stibnite Sb2S3 (Pnma, orthorhombic), Cu_i center | r2SCAN+rVV10 with HSE06 band edges (remark: a lower state may be missing) | zero-phonon line energy E_ZPL for capture of a hole by the defect with charge -1: 1.02 eV | Franck–Condon relaxation energy on hole trapping by the -1 charge state: 0.30 eV | mean phonon energy E_ph for capture of a hole by the -1 charge state: 18 meV | Huang–Rhys factor (lower bound) for hole capture in the -1 charge state: 16.8 | classical activation barrier to radiationless hole capture at a centre of charge -1: 0.44 eV | full width at half maximum of the emission band at 300 K for hole capture at charge -1: 0.30 eV
zinc-blende CdTe (F-43m), Ti on Cd's site | DD-RSH-CAM (remark: this method missed its lab check on levels) | zero-phonon energy for electron capture at a centre of charge +1: 1.29 eV | relaxation energy for electron capture in charge state +1: 0.25 eV | ⟨ħω⟩ (e⁻ capture, initial q = +1): 18 meV | Huang–Rhys factor S (lower bound, electron capture, q = +1): 14.5 | classical NMP barrier (e⁻ capture, initial charge state +1): 1.05 eV | peak emission energy E_em for electron capture at charge +1 (if radiative): 1.03 eV
α-Ga2O3 (R-3c), Ce on Ga's site | HSE06 (remark: not checked against measurements) | zero-phonon line energy E_ZPL for capture of a hole by the defect with charge 0: 3.44 eV | Franck–Condon relaxation energy on hole trapping by the 0 charge state: 1.03 eV | mean phonon energy E_ph for capture of a hole by the 0 charge state: 75 meV | Huang–Rhys factor (lower bound) for hole capture in the 0 charge state: 13.7 | classical activation barrier to radiationless hole capture at a centre of charge 0: 1.43 eV | emission peak energy for radiative hole capture in charge state 0: 2.42 eV
cubic AlGa3P4 (P-43m, cubic), Cr_Al center, atomically ordered alloy | HSE06 (remark: this method missed its lab check on levels) | zero-phonon energy for electron capture at a centre of charge 0: 1.15 eV | relaxation energy for electron capture in charge state 0: 0.20 eV | ⟨ħω⟩ (e⁻ capture, initial q = 0): 33 meV | Huang–Rhys factor S (lower bound, electron capture, q = 0): 6.0 | classical NMP barrier (e⁻ capture, initial charge state 0): 1.13 eV | peak emission energy E_em for electron capture at charge 0 (if radiative): 0.95 eV
tetragonal Al2SbAs (P-4m2, tetragonal), Fe_i center, atomically ordered alloy | DD-RSH-CAM (remark: a lower state may be missing; this method missed its lab check on levels) | zero-phonon line energy E_ZPL for capture of a hole by the defect with charge +1: 0.80 eV | Franck–Condon relaxation energy on hole trapping by the +1 charge state: 0.17 eV | mean phonon energy E_ph for capture of a hole by the +1 charge state: 37 meV | Huang–Rhys factor (lower bound) for hole capture in the +1 charge state: 4.7 | classical activation barrier to radiationless hole capture at a centre of charge +1: 0.57 eV | emission peak energy for radiative hole capture in charge state +1: 0.63 eV
monoclinic Al7ScN8 (Cm, monoclinic), Pd_Al center, ordered-alloy cell, site 2a, N coordination number 4, mean interatomic distance to these N atoms 1.91 Å | r2SCAN with HSE06 band edges | zero-phonon energy for electron capture at a centre of charge 0: 2.93 eV | relaxation energy for electron capture in charge state 0: 0.96 eV | ⟨ħω⟩ (e⁻ capture, initial q = 0): 54 meV | Huang–Rhys factor S (lower bound, electron capture, q = 0): 17.6 | classical NMP barrier (e⁻ capture, initial charge state 0): 1.02 eV | free-to-bound emission linewidth at 300 K (electron capture in charge state 0): 0.61 eV
2H-MoSe2 (P63/mmc), K on Mo's site | DD-RSH-CAM | zero-phonon line energy E_ZPL for capture of a hole by the defect with charge -2: 0.75 eV | Franck–Condon relaxation energy on hole trapping by the -2 charge state: 0.04 eV | emission peak energy for radiative hole capture in charge state -2: 0.71 eV | full width at half maximum of the emission band at 300 K for hole capture at charge -2: 0.11 eV
HfZrO4 (P21), Rh on Hf's site, an ordered alloy | HSE06 | zero-phonon line energy E_ZPL for capture of a hole by the defect with charge -2: 3.60 eV | Franck–Condon relaxation energy on hole trapping by the -2 charge state: 1.41 eV | mean phonon energy E_ph for capture of a hole by the -2 charge state: 53 meV | Huang–Rhys factor (lower bound) for hole capture in the -2 charge state: 26.7 | classical activation barrier to radiationless hole capture at a centre of charge -2: 0.85 eV | emission peak energy for radiative hole capture in charge state -2: 2.19 eV
cubic Sc2O3 (Ia-3, cubic), Mo_i center | r2SCAN with HSE06 band edges (remark: a lower state may be missing) | zero-phonon line energy E_ZPL for capture of a hole by the defect with charge +1: 2.87 eV | Franck–Condon relaxation energy on hole trapping by the +1 charge state: 0.79 eV | mean phonon energy E_ph for capture of a hole by the +1 charge state: 71 meV | Huang–Rhys factor (lower bound) for hole capture in the +1 charge state: 11.2 | classical activation barrier to radiationless hole capture at a centre of charge +1: 1.37 eV | full width at half maximum of the emission band at 300 K for hole capture at charge +1: 0.59 eV
cubic CdMg3Te4 (P-43m, cubic), Nb_Cd center, atomically ordered alloy | DD-RSH-CAM | zero-phonon line energy E_ZPL for capture of a hole by the defect with charge 0: 2.09 eV | Franck–Condon relaxation energy on hole trapping by the 0 charge state: 0.32 eV | mean phonon energy E_ph for capture of a hole by the 0 charge state: 24 meV | Huang–Rhys factor (lower bound) for hole capture in the 0 charge state: 13.3 | classical activation barrier to radiationless hole capture at a centre of charge 0: 2.43 eV | emission peak energy for radiative hole capture in charge state 0: 1.77 eV
cubic Al4Sb3As (P-43m, cubic), I_As center, atomically ordered alloy | DD-RSH-CAM (remark: a charge may not be stable) | zero-phonon line energy E_ZPL for capture of a hole by the defect with charge +1: 1.17 eV | Franck–Condon relaxation energy on hole trapping by the +1 charge state: 0.56 eV | mean phonon energy E_ph for capture of a hole by the +1 charge state: 13 meV | Huang–Rhys factor (lower bound) for hole capture in the +1 charge state: 43.5 | classical activation barrier to radiationless hole capture at a centre of charge +1: 0.16 eV | emission peak energy for radiative hole capture in charge state +1: 0.61 eV
luzonite AlGa3As4 (P-43m, cubic), substitutional vanadium on the Ga site, atomically ordered alloy | r2SCAN with HSE06 band edges (remark: this method missed its lab check on levels) | zero-phonon line energy E_ZPL for capture of a hole by the defect with charge -1: 1.45 eV | Franck–Condon relaxation energy on hole trapping by the -1 charge state: 0.14 eV | mean phonon energy E_ph for capture of a hole by the -1 charge state: 23 meV | Huang–Rhys factor (lower bound) for hole capture in the -1 charge state: 6.0 | classical activation barrier to radiationless hole capture at a centre of charge -1: 3.08 eV | full width at half maximum of the emission band at 300 K for hole capture at charge -1: 0.21 eV